Within GGA-PBEsol, Al8As7Sb (P-4m2) is found to have an electron effective mass of 0.21 m_e.

Within r²SCAN, BeBaGeO₄ (Cm) is found to have an electron effective mass of 0.47 m_e.

SnCd₃Te₄ (I4̄2m) was studied in MGGAC (remark: doubtful), where its electron effective mass equals 0.49 m_e.

Nb₂LiNaO₄ (P3̄m1) (1 + 1 superlattice) was studied in GGA-PBEsol, where its electron effective mass equals 1.24 m_e.

Within TASK, Hf3S5Se (Cm) (remark: doubtful) is found to have an electron effective mass of 0.63 m_e.

Al₂InScO₆ (P3̄m1) was studied in mBEEF, where its electron effective mass equals 0.49 m_e.

Within GFN1-xTB (tight binding), B₅N₄As (I4̄) is found to have an electron effective mass of 0.69 m_e.

Within r²SCAN, Zn₄MgO₅ (I4/m) is found to have an electron effective mass of 0.25 m_e.

Within r2SCAN+rVV10, Pb4HgSe2Te3 (R3m) is found to have an electron effective mass of 0.20 m_e.

CsRb2TaSe4 (I-42m) was studied in v2-sregTM, where its electron effective mass equals 0.84 m_e.

Ag₂Sr₂AsPO₈ (Amm2) was studied in GGA-PBEsol, where its electron effective mass equals 0.39 m_e.

RbGaPH (P63mc) was studied in GGA-PBEsol, where its electron effective mass equals 0.14 m_e.

Within GGA-PBEsol, Ga₃In₃Sc₂N₈ (P3m1) is found to have an electron effective mass of 0.16 m_e.

TiSrCl₆ (R3̄m) was studied in GGA-PBEsol, where its electron effective mass equals 3.02 m_e.

InIrZrMg (F4̄3m) was studied in LDA, where its electron effective mass equals 1.04 m_e.

InNaRb₂Br₄ (P2/m) was studied in TASK, where its electron effective mass equals 0.80 m_e.